According to ωB97M-V/SMD//B3LYP-D4, hydrolytic Si–N scission mediated by aqueous H2SO4 in a Si(NH2)2F-NHSiH3 cluster representing silicon nitride (3 further explicit waters, etchant at 1 mol/L, its parts already together, associative path) (remark: this method missed its lab check; in ωB97M-V/SMD it lies below a neighboring minimum, so is no barrier from that side) has a ΔG‡(TS1) vs. separated reactants (Si–O formation, 25 °C) of 3.1 kJ/mol, a ΔG(isolated reactants → H-transfer TS4) at 25 °C of -70.1 kJ/mol and a Gibbs energy of the eighth transition state relative to the separated reactants (H transfer, 25 °C) of -102.2 kJ/mol.
According to PBE0-D3(BJ)/SMD//B3LYP-D4, Si–O bond cleavage in Si(OSiH3)(OH)2-OSiH3 (a cluster model of SiO2) by H3PO4 in aqueous solution (3 further explicit waters, etchant at 1 mol/L, associative path) (remark: this method missed its lab check; in ωB97M-V/SMD it lies below a neighboring minimum, so is no barrier from that side) has a Gibbs energy of activation for TS1 measured from the separated reactants (Si-O formation and H transfer, 25 °C) of 53.6 kJ/mol and a G(TS3, Si-O breaking) − ΣG(isolated reactants) at 25 °C of 56.4 kJ/mol.
At the r2SCAN-D4/SMD//B3LYP-D4 level, aqueous Si-Cl bond hydrolysis in the halogen-etched Si model cluster Si(SiH3)3-Cl (3 further explicit waters, in pure water, associative path) (remark: this method missed its lab check; no saddle was found, so a constrained structure stands in for it) shows a ΔG‡(TS1) vs. separated reactants (Si–O formation, 25 °C) of 27.2 kJ/mol.
At the PBE0-D3(BJ)/SMD//B3LYP-D4 level, the aqueous cleavage of the Si-O bond of Si-OH at a corner of the cube Si8O12, whose other corners bear H (a cluster model of SiO2) by HF (3 further explicit waters, etchant at 1 mol/L, associative path) (remark: this method missed its lab check; in ωB97M-V/SMD it lies below a neighboring minimum, so is no barrier from that side) shows a Gibbs energy of activation for TS1 measured from the separated reactants (Si-F formation and H transfer, 25 °C) of 41.7 kJ/mol.